* monoclinic BaAg2SiSe2Te2(100) surface (space group C2, No. 5), 3.7 Å film: r²SCAN E_vac − E_CBM 3.39 eV
* rhombohedral RuNi3Si4 (space group R3, No. 146), neutral nickel-on-silicon antisite (next to 5 Ni, 2 Ru and 6 Si), 32-atom cell, from the pure elements: HSE06 (remark: doubtful: it includes the strain energy of another functional's geometry) E_f -0.03 eV